DFT results

transition-state theory on HSE06-D3(BJ)//r2SCAN+rVV10 gives the reaction N-H* + MoCl5 → N-MoCl4* + HCl on α-cristobalite SiO2(101) with 4.9 NH2 per nm² (1.63 nm² cell, gas at 10 Pa) (remark: r2SCAN+rVV10 missed its lab check on sticking probabilities; the adsorbed by-product has given its proton to another atom; the slab has a lower form; the surface is metastable, as it has a lower form) a log10 of the backward rate constant (s⁻¹) at 250 °C of 9.5.

r2SCAN+rVV10 gives a C atom (in C3H9Si; bonded to 3 H and Si; one of 3 alike) of the adsorbed product of the step S-H* + SiMe3(NMe2) → S-SiMe3* + HNMe2 on zinc-blende ZnS(110), with one H2S for each top Zn, a third of them split into SH and H (surface coverage 0.82 nm⁻²) (remark: the surface is metastable, as it has a lower form; the product may have lower forms) a d(C–H) of 1.09 angstrom, a d(C–Si) of 1.86 angstrom and a height above the topmost non-hydrogen atom of the adsorbate-free surface of 1.8 angstrom.